First-principles data

We ran DFT (LDA) on the (10-10) facet of ZrN (zirconium nitride) (P63/mmc) (11.0 Å slab) and found that its density of electronic states g(E) within roughly 0.2 eV on either side of the Fermi level is 0.373 states/eV per atom.
When the (110) surface of rock-salt ScP (Fm-3m) (5.6 Å film) is calculated with DFT (LDA), the density of electronic states g(E) within roughly 0.2 eV on either side of the Fermi level is 0.447 states/eV per atom.
When an Ag2CuIn(100) slab (I-4m2) (6.1 Å slab) is calculated with DFT-PBEsol (remark: doubtful), the density of electronic states g(E) within roughly 0.2 eV on either side of the Fermi level is 0.330 states/eV per atom.
When L10 IrV is calculated with DFT (r2SCAN), the density of electronic states g(E) within roughly 0.2 eV on either side of the Fermi level is 1.014 states/eV per atom and the Fermi velocity averaged over the Fermi surface is 4.704 10⁵ m/s.